Computed values

crystal  symmetry  functional  result
Cs5ReO6  C2/m  rev-vdW-DF2  ΔEf -1.78 eV atom⁻¹
CaSb  Fm-3m  r²SCAN  mass per unit volume 4.10 g cm⁻³; ΔE vs. competing phases 305 meV/atom; cohesive energy (E_coh) 3.10 eV atom⁻¹; total DOS at the Fermi energy 1.41 per eV per atom
SrAlRuO5  C2/c  r²SCAN  largest site-resolved magnetic moment 1.41 μB; magnetization 0.00 T; energy gain of the FM state over the most stable alternative spin configuration -138 meV per magnetic atom
γ-LiBO2  -  r²SCAN  largest principal value of the r2SCAN BTE lattice thermal conductivity tensor at 300 K 37.86 W/(m·K)